Computed values

formula & space group & case & theory & result \\
\hline
ScAlCO & R$\bar{3}$m, #166 & (01$\bar{1}$2) facet & r2SCAN+rVV10 & surface energy γ 1.80 J/m^2 \\
Na$_{2}$SiAs$_{2}$ & Ibam, #72 & - & rev-vdW-DF2 & mass density 3.10 g/cm^3; signed distance to the hull of all other phases (positive above) -12 meV atom⁻¹ \\
YbAu3 & Pmmn & - & DFT-PBEsol & modulus of rigidity (G) 24 GPa; elastic modulus 66 GPa \\
zinc-blende magnesium selenide & F$\bar{4}$3m, #216 & (110) facet, atoms: as cut & r2SCAN+rVV10 & semilocal ionisation potential IP = E$_{vac}$ − E$_{V}$ 5.54 eV; electron affinity (semilocal DFT) 2.22 eV \\
Sc$_{3}$Ag$_{4}$Al$_{4}$ & Immm, #71 & (101) facet & DFT (LDA) & work function 3.51 eV \\
Zr$_{2}$CoCuSn$_{2}$ & P3m1, #156 & (10$\bar{1}$2) facet & DFT-r2SCAN & ΔE$_{ads}$ of undissociated CH$_{4}$ at the r²SCAN level -0.32 eV \\
eta-Hf$_{3}$N$_{2}$ & - & neutral N vacancy (V$_{\mathrm{N}}$), N-rich & DFT-r2SCAN & defect formation enthalpy ΔH$_{f}$ 4.05 eV \\
NbCo$_{4}$Ga$_{3}$ & Im$\bar{3}$m, #229 & - & DFT-r2SCAN & K$_{0}$ 171 GPa \\